Calculated properties

| Crystal | Space group | Theory | Average nearest-neighbor distance at the 10-coordinate Ni site [Å] |
|---|---|---|---|
| ordered NiGe0.25Si0.75 | P21 | DFT (r2SCAN) | 2.490 |
| NiZrSi4 | P2/c | DFT-PBEsol | 2.654 |
| IrNi3GeSi3 | Pm | DFT-PBEsol | 2.527 |
| CoNi3Ge2Si2 | Pm | DFT-PBEsol | 2.510 |
| ordered NiGe0.5Si0.5 | P21/m | DFT-PBEsol | 2.507 |